First-principles data

[hybrid DFT (HSE06)] Ru-Co-Ni-Al compound Ru₂CoNiAl₄ (P4mm): volume = 12.4 Å^3/atom